DFT results

O substituting for C in La3Rh2C2N3 (space group I4/mmm, No. 139) (sublattice concentration 1/10) was studied in r²SCAN+D3(BJ), where its energy of substitution equals -0.38 eV.

Within HSE03, the (010) surface of Sc3Mn2PdGe3 (space group Amm2) (16.9 Å film) (remark: not the ground state; doubtful: it includes the strain energy of another functional's geometry) is found to have a surface energy of 1.64 J m⁻².

A neutral Sn vacancy (site 2 of 6) in Sn3Ge3Si (space group Imm2) (28-atom cell) was studied in hybrid DFT (HSE06), where its density of states within about 0.4 eV of the Fermi energy equals 0.157 states/eV per atom.

MgAuAg3 (space group Cmcm, No. 63) was studied in DFT (PBEsol), where its mean atomic volume equals 16.8 A^3/atom.

The (10-10) surface of Cs5CuAs2 (space group R-3m) (5.3 Å film) was studied in r²SCAN+D3(BJ)-ATM, where its E_vac − EF equals 1.46 eV.

Pd substituting for Ni (site 2 of 3) in Fe3Ni5 (space group Cmmm) (1 in 20) was studied in EV93, where its density of states within about 0.4 eV of the Fermi energy equals 0.763 states/eV per atom, its spin polarization near the Fermi level equals -60.55 %, its cell spin magnetic moment equals 45.83 Bohr magnetons and its maximum local spin moment equals 2.836 Bohr magnetons.

Within HSEsol, the (110) surface of SnHgS2 (space group P-1) (9.2 Å film) is found to have a calculated band-gap energy of 0.00 eV.

A neutral Al-on-Rh antisite in MgIrRhAl (space group F-43m) (32-atom cell, from the pure elements) was studied in mBEEF (remark: doubtful: it includes the strain energy of another functional's geometry), where its E_f equals 0.98 eV.

Within r²SCAN+rVV10, CoCrS2Br2 (space group P21/m) is found to have a hole effective mass mh* harmonically averaged over directions of 0.885 m₀ and a maximum local spin moment of 3.022 Bohr magnetons.

Br substituting for O (site 5 of 5) in β-V2O5 (sublattice concentration 1/20) was studied in DFT (r2SCAN) (remark: doubtful: it includes the strain energy of another functional's geometry), where its energy of substitution equals 4.98 eV.

Within DFT (PBEsol), a CoTeO3(100) slab (space group Pnma, No. 62) (film thickness 12.0 Å) (remark: not the ground state) is found to have a surface energy of 0.46 J m⁻².

Cd substituting for Li in KLi2AcBi2 (space group P-3m1, No. 164) (sublattice concentration 1/8) was studied in LDA (VWN), where its calculated highest occupied to lowest unoccupied eigenvalue gap equals 0.000 eV.

a Pt3Ni(100) slab (space group I4/mmm, No. 139) (film thickness 7.7 Å) was studied in DFT (PBEsol), where its avg. NN distance rNN equals 2.627 Å, its slab thickness between the outermost nuclei equals 5.663 Å and its smallest interatomic separation equals 2.589 Å.

Within DFT (r2SCAN), the (110) surface of Pb4SSe2Te (space group P4/mmm) (9.2 Å film) is found to have a surface energy of 0.21 J m⁻².

Within DFT-LDA, a Zr6MoAg(100) slab (space group C2/m, No. 12) (film thickness 9.3 Å) is found to have a density of states within about 0.2 eV of the Fermi energy of 1.083 states/eV per atom.

Cr5Te6Se2 (space group C2/m, No. 12) was studied in HISS, where its maximum local spin moment equals 3.508 Bohr magnetons.

Nb substituting for Si in A15 Cr3Si (sublattice concentration 1/8) was studied in SCAN (remark: doubtful: it includes the strain energy of another functional's geometry), where its energy of substitution equals 3.27 eV.

Within DFT (r2SCAN), a SrHfSb2(11-20) slab (space group R-3m, No. 166) (film thickness 8.4 Å) is found to have a surface energy of 0.77 J m⁻².

Within r²SCAN+SOC, BaLa4 (space group I4/mmm, No. 139) is found to have a calculated band-gap energy of 0.00 eV.

Within hybrid DFT (HSE06), Pt substituting for Cu in ScCuGa2 (space group Cmcm, No. 63) (sublattice concentration 1/8) (remark: doubtful: it includes the strain energy of another functional's geometry) is found to have an energy of substitution of -2.08 eV.

Bi substituting for Se (site 3 of 4) in In8Te3Se4S (space group P3m1, No. 156) (sublattice concentration 1/12) was studied in r²SCAN+D3(BJ) (remark: doubtful: the moment doesn't fit the electron count, so bands are partly filled on this k-mesh), where its calculated largest energy gap near the Fermi level equals 0.404 eV and its calculated highest occupied to lowest unoccupied eigenvalue gap equals 0.000 eV.

MgZn3Pt6Si2 (space group R3m, No. 160) was studied in DFT (PBEsol), where its mass per unit volume equals 13.03 g/cm3, its avg. NN distance rNN equals 2.500 Å, its cell length a equals 5.390 Å, its unit-cell edge length c equals 22.00 Å, its average distance between Mg and its 16 nearest neighbours equals 3.033 Å and its average distance between Zn and its 16 nearest neighbours equals 3.021 Å.

CsRbMn2Br6 (space group P-6m2, No. 187) was studied in r²SCAN+SOC (remark: not the ground state), where its calculated band-gap energy equals 2.17 eV.

Within HISS, a neutral P vacancy (3-fold site) in Sc2Ni12P7 (space group P-6) (42-atom cell) is found to have a density of states within about 0.4 eV of the Fermi energy of 0.366 states/eV per atom.